First-principles data

| formula | symmetry | method | mean density of states in a window of roughly ±0.4 eV centred on EF [states/eV per atom] |
|---|---|---|---|
| intermetallic SrMgCu₂ | P4/mmm | PBEsol+D3 | 0.449 |